Calculated properties

crystal & symmetry & case & method & remark & result \\
\hline
BaH2GeO4 & I-42d & pressure: 6 GPa & HSE06@PBE & - & calculated minimum direct band gap 6.546 eV \\
Hf3Mo3C2N4 & P3m1 & -0.75% equibiaxial strain in (11-20) & PET-MAD-S 1.6 (machine-learned potential) & - & cell volume per atom 11.1 Å³ per atom \\
Ga2SeS & - & sheet, in-plane ε_xx = ε_yy = +3% & PBE+SOC & - & ionisation energy 5.87 eV \\
SnGeSi & P-3m1 & -2.25% strain applied along the [11-20] axis & DFT (LDA) & - & electronic density of states near the Fermi level (within about 0.2 eV) 0.070 states/eV per atom \\
NbMo5N6 & P-3m1 & - & PET-OMat-S (machine-learned potential) & without LO-TO splitting & highest optical phonon frequency at Γ 555 cm⁻¹ \\
In4P3As & I-42m & - & PET-OMAD-S (machine-learned potential) & - & cell volume per atom 26.1 Å³ per atom \\
Ta4NbN5 & Amm2 & -3% biaxial strain in the (001) plane, other dimensions held & DFT-PBEsol & - & calculated band gap E_g 0.00 eV \\
NbIr3 & Pm-3m & - & CHGNet 0.3.0 (machine-learned potential) & - & modulus of rigidity (Hill average) 42.35 GPa; polycrystalline Young's modulus (Hill) 120.5 GPa; elastic stiffness coefficient c11 299.0 GPa; elastic stiffness coefficient c12 242.3 GPa; elastic stiffness coefficient c44 55.40 GPa; isotropic Poisson ratio (VRH) 0.423 \\
boron phosphide (BP) & P-6m2 & -1% equibiaxial strain in (0001) & DFT (LDA) & doubtful: the k-points may have missed a band edge, or a crossing of bands & hole effective mass (harmonic mean over directions) 0.178 mₑ \\
TaNbWC3 & P3m1 & -0.5% equibiaxial strain in (0001) & DFT-r2SCAN & - & calculated band gap E_g 0.00 eV \\
TiSi2GeO8 & P-1 & at 4 GPa & PBE0 & - & calculated minimum direct band gap 4.285 eV \\
ReMoS2Te2 & P3m1 & - & r2SCAN+rVV10 & - & cell volume per atom 21.1 Å³ per atom \\
Mn6SiGeC2 & P4/mmm & - & MACE-MPA-0 (machine-learned potential) & - & modulus of rigidity (Hill average) 64.33 GPa; polycrystalline Young's modulus (Hill) 161.6 GPa; elastic stiffness coefficient c11 233.4 GPa; elastic stiffness coefficient c12 47.69 GPa; elastic stiffness coefficient c13 46.84 GPa; elastic stiffness coefficient c33 243.8 GPa \\
Li6PbO5 & I4mm & - & DFT-PBE & - & calculated minimum direct band gap 1.611 eV \\
SnHf6Ge7 & C2/m & - & DFT-PBEsol & - & enthalpy of formation -0.36 eV atom⁻¹ \\
MoTe4Br & - & sheet, uniaxial ΔL/L_0 = -1% along the in-plane direction orthogonal to a shortest lattice vector & DFT-r2SCAN & - & ionisation energy 5.33 eV \\
Sc2TiN2O2 & P-6m2 & - & DFT-PBEsol & - & hole effective mass (harmonic mean over directions) 0.413 mₑ \\
GeCrTe3 & - & sheet, in-plane ε_xx = ε_yy = +1.2% & DFT-PBE & - & mean nearest-neighbor separation 2.626 Å; vertical height h between the lowest and highest atoms 3.406 Å; shortest center-to-vertex distance in the Ge coordination polyhedron 2.414 Å; longest Ge bond length in the first coordination shell 2.642 Å \\
PdIn & P3m1 & - & MACE-MPA-0 (machine-learned potential) & - & cell volume per atom 20.0 Å³ per atom \\
InAl2Sb3 & P3m1 & pressure: 1.5 GPa & PBEsol+SOC & - & calculated minimum direct band gap 0.559 eV \\
Li2TaTe2 & P-4m2 & - & PET-OMat-S (machine-learned potential) & doubtful: it relaxed to a cell whose proportions differ from the given one's by over 8% & cell volume per atom 25.9 Å³ per atom \\
NiAs-type niobium monosulfide & - & +2% equibiaxial strain in (0001) & DFT-PBEsol & - & electronic density of states near the Fermi level (within about 0.2 eV) 0.658 states/eV per atom; mean Fermi speed 5.185 10⁵ m/s; energy difference ΔE with respect to the unstrained lattice 10.36 meV/atom; avg. in-plane stress (+ = tension) 5.641 GPa \\
PbNi3Sn4O12 & Im-3 & - & PBE+U & - & magnetization M 0.30 μB per atom \\
indium (In) & I41/amd & - & DFT-r2SCAN & - & electronic density of states near the Fermi level (within about 0.2 eV) 0.527 states/eV per atom; mean Fermi speed 13.34 10⁵ m/s \\